First-principles data

| formula | space group | method | density of states within about 0.2 eV of the Fermi level [states/eV per atom] | spin polarisation near the Fermi level [%] | largest spin moment on one atom [μB] |
|---|---|---|---|---|---|
| Co3Pd | Pmmn | PBEsol | 0.717 | -57.04 | 1.794 |